Computed values

Within rev-vdW-DF2, PH* → H* + P* on Si-terminated tetragonal MoSi2(112) (remark: not checked against measurements; the surface itself rearranges) is found to have a reaction energy at infinite separation of the adsorbed species of -0.80 eV. The reaction HfCl4 → HfCl4* (between the inhibitors) at a full inhibitor layer of ethanol (bound by EtOH → C2H5O* + ½ H2; 6.7 per nm²), less one molecule per cell, on pristine TiN(100) (A = 1.78 nm² per cell) was studied in rev-vdW-DF2//r2SCAN+rVV10 (remark: not checked against measurements), where its reaction energy with the products still adsorbed, referenced to the separated reactants equals -1.35 eV. Within optB88-vdW//rev-vdW-DF2, the reaction SiH3OC(CH3)(CHC(CH3)(O))* → acac* + SiH3* on Si-terminated MnP-type RhSi(011) (axes b < a < c) (acac: acetylacetonate) (remark: not checked against measurements; a lower, chelated state may have been missed) is found to have a reaction energy at infinite separation of the adsorbed species of -0.45 eV. CH3CH(a) → CH3(a) + CH(a) on the rhodium (111) surface was studied in rev-vdW-DF2 (remark: not checked against measurements), where its reaction energy at infinite separation of the adsorbed species equals -0.18 eV. Within HSE06-D3(BJ)//r2SCAN+rVV10, the etch step (*O)3Si(OH) + HCl(g) → (*O)3SiCl + H2O(g) (HCl replacing OH) on amorphous SiO2 with a free OH density of 1.4 nm⁻² (four-coordinate Si site, Si-O = 1.62/1.64/1.64/1.66 Å in the initial state, 1.62 Å bond dissociates, 1.45 nm² periodic cell) (remark: not checked against measurements; one patch of a glass that a learned potential made; one site of one small amorphous model; other bonds change too; the surface is metastable, as it has a lower form) is found to have a ΔE_rxn with reactants and products at infinite separation of 0.07 eV, a final-state energy relative to the separated reactants (products still adsorbed) of -0.25 eV and a desorption energy of the gas-phase product of 0.32 eV. Within RPBE//rev-vdW-DF2, the reaction Mo(PhEt)* → Mo* + PhEt* on Mo(321) (PhEt: ethylbenzene) (remark: this method puts whole depositions too far uphill) is found to have a reaction energy at infinite separation of the adsorbed species of -0.03 eV. Within optB88-vdW//r2SCAN+rVV10, the reaction [CH3S]* + Ru(EtCp)2 → EtCp* + [CH3S]Ru(EtCp)* (Ru(EtCp)2 = bis(ethylcyclopentadienyl)ruthenium) at a full inhibitor layer of methanethiol (bound by MeSH → CH3S* + ½ H2; 6.1 per nm²) on Cu (111), bare (A = 1.48 nm² per cell) (remark: not checked against measurements; a product has no bond to the surface, and might desorb; the separated products may be too high) is found to have a reaction energy between isolated reactants and isolated products of 3.16 eV. the IrF6(a) + SiI3(a) → IrF5(a) + SiFI3(a) step at the silicon-terminated (011) plane of IrSi (indexed with b < a < c) was studied in rev-vdW-DF2 (remark: this method puts whole depositions too far uphill), where its reaction energy at infinite separation of the adsorbed species equals -0.94 eV. breakdown of COH already adsorbed on Al/Ni-terminated NiAl(110) into OH* and adsorbed C was studied in optB88-vdW//rev-vdW-DF2 (remark: not checked against measurements), where its reaction energy at infinite separation of the adsorbed species equals -1.01 eV. Within HSE06-D3(BJ)//r2SCAN+rVV10, the reaction O-H* + Ru(tmm)(CO)3 → O-Ru(CO)3(tmm·H)* (Ru(tmm)(CO)3 = tricarbonyl(trimethylenemethane)ruthenium) at a full inhibitor layer of acetic acid (bound by AcOH + OH* → C2H3O2* + H2O; 6.7 per nm²), less one molecule per cell, on a-HfO2 slab with 6.7 surface OH per nm² (A = 1.19 nm² per cell) (remark: not checked against measurements; a surface atom is drawn up, over an unknown barrier; one patch of a glass that a learned potential made) is found to have a reaction energy with the products still adsorbed, referenced to the separated reactants of 0.73 eV. Within rev-vdW-DF2, the reaction CH3CO* → CH3* + CO* on Pt(111) (remark: not checked against measurements) is found to have a reaction energy at infinite separation of the adsorbed species of -0.53 eV. the dissociation of SiH3Cl* into SiH2Cl* and H* on the Si-terminated TiSi(210) surface (lattice parameters b < c < a) was studied in optB88-vdW//rev-vdW-DF2 (remark: not checked against measurements), where its reaction energy at infinite separation of the adsorbed species equals -0.01 eV. The etch step F2(g) → F (on the site's neighbour H) + F (on the site's own Si), with the surface's Si-H parted, which frees HF (the first reaction of F2 near the Si-Si back bond of (*Si)(*SiH)2SiH) on H-covered Si(110) with one adatom bound to each topmost Si (simulation cell of 1.25 nm²) was studied in HSE06-D3(BJ)//r2SCAN+rVV10 (remark: not checked against measurements), where its reaction energy from separated reactants to product equals -6.75 eV. Within optB88-vdW//rev-vdW-DF2, the elementary step Nb(N(CH3)2)_ad → Nb_ad + N(CH3)2_ad on silicon-terminated NbSi2(10-12) (remark: this method puts whole depositions too far uphill; the surface itself rearranges) is found to have a reaction energy at infinite separation of the adsorbed species of 0.20 eV. Within rev-vdW-DF2, the dissociation of adsorbed NO into adsorbed N and O on Co/Si-terminated CoSi(100) (remark: not checked against measurements) is found to have a reaction energy at infinite separation of the adsorbed species of -1.33 eV. The reaction toluidine → C7H8N* + H* (by C-H scission; toluidine = p-toluidine) on bare Ru(0001) (1.01 nm² cell) was studied in RPBE//r2SCAN+rVV10 (remark: not checked against measurements), where its reaction energy with the products still adsorbed, referenced to the separated reactants equals -0.54 eV. the reaction HMe-amd* → Me-amd* + H* on Si-terminated NiSi2(111) (HMe-amd: N,N'-dimethylacetamidine, Me-amd: N,N'-dimethylacetamidinate) was studied in RPBE//rev-vdW-DF2 (remark: not checked against measurements), where its reaction energy at infinite separation of the adsorbed species equals -0.21 eV. the Langmuir–Hinshelwood step cyclo[CCHCHCHCHCH](a) + O(a) → cyclo[CCCHCHCHCH](a) + OH(a) over Ir(211) was studied in optB88-vdW//rev-vdW-DF2 (remark: not checked against measurements), where its reaction energy at infinite separation of the adsorbed species equals 0.26 eV. Within ωB97M-V//r2SCAN+rVV10 with a CCSD(T) cluster correction, the reaction C2H5* → H* + C2H4(g) (β-hydride elimination; the group's β H atom goes to the C atom that bore the alkyl) at two neighbouring atoms of a step's edge (C-C2H5 and C-H) on stepped 4H-SiC(0001) surface with bilayer steps, H-terminated except at the reaction site (A = 2.62 nm² per surface cell) (remark: not checked against measurements) is found to have a reaction energy with products at infinite separation of 0.51 eV, a ΔE_rxn (adsorbed products, before desorption) of 0.23 eV and a desorption energy of the gaseous product of 0.28 eV. Within r2SCAN+rVV10, the reaction O-H* + Ru(tmm)(CO)3 → O-Ru(CO)3(tmm·H)* (Ru(tmm)(CO)3 = tricarbonyl(trimethylenemethane)ruthenium) at a full inhibitor layer of acetic acid (bound by AcOH + OH* → C2H3O2* + H2O; 5.7 per nm²), less one molecule per cell, on wurtzite CoO(0001) with 5.7 bridging OH per nm² (a model of cobalt's native oxide) (1.40 nm² cell) (remark: not checked against measurements; other bonds change too) is found to have a reaction energy with the products still adsorbed, referenced to the separated reactants of -0.97 eV. the reaction AlH2(Me-amd)* → AlH(Me-amd)* + H* on Al-terminated θ-CuAl2(001) (Me-amd: N,N'-dimethylacetamidinate) was studied in RPBE//rev-vdW-DF2 (remark: this method puts whole depositions too far uphill), where its reaction energy at infinite separation of the adsorbed species equals 0.16 eV. the reaction RuF5* + SiCl3* → RuF4* + SiCl3F* on Ru/Si-terminated CsCl-type RuSi(110) was studied in rev-vdW-DF2 (remark: this method puts whole depositions too far uphill), where its reaction energy at infinite separation of the adsorbed species equals -0.09 eV. the reaction SiI3CH2CHCH2* → SiI2CH2CHCH2* + I* on Si-terminated PtSi(011) (axes b < a < c) was studied in optB88-vdW//rev-vdW-DF2 (remark: not checked against measurements), where its reaction energy at infinite separation of the adsorbed species equals -1.34 eV. Within optB88-vdW//r2SCAN+rVV10, the reaction O-H* + Ru(EtCp)2 → O-Ru(EtCp)* + EtCpH (Ru(EtCp)2 = bis(ethylcyclopentadienyl)ruthenium) at a full inhibitor layer of trimethoxy(propyl)silane (bound by Si(nPr)(OMe)3 + H* → SiC5H13O2* + CH4O; 1.6 per nm²) on amorphous Ta2O5 with 4.7 OH per nm² (1.27 nm² cell) (remark: not checked against measurements; one patch of a glass that a learned potential made; the separated products may be too high; the slab has a lower form) is found to have a reaction energy between isolated reactants and isolated products of 1.33 eV.